Compound & Symmetry & Case & Functional & Result \\
\hline
Nb$_{8}$C$_{5}$N & Cmmm & - & DFT-LDA & electronic density of states near the Fermi level (within about 0.4 eV) 0.419 states/eV per atom; ΔH$_{mix}$ relative to Nb$_{4}$N$_{3}$ (I4/mmm) and Nb$_{4}$C$_{3}$ (I4/mmm) 3.119 meV atom⁻¹ \\
Zr$_{3}$Si$_{2}$ & P4/mbm & - & DFT (PBE) & electronic density of states near the Fermi level (within about 0.2 eV) 0.768 states/eV per atom \\
HgZnSSe & P3m1 & (11$\bar{2}$0) face, 8.1 Å thick & HSE06@PBE & theoretical E$_{g}$ (direct) 2.281 eV \\
Heusler NbRu$_{2}$Al & - & neutral antisite Nb on the Al sublattice (Nb$_\text{Al}$), 32 atoms per supercell, pure elements as reference & PET-OMAD-S (machine-learned potential) & formation energy E$_{f}$ 1.77 eV \\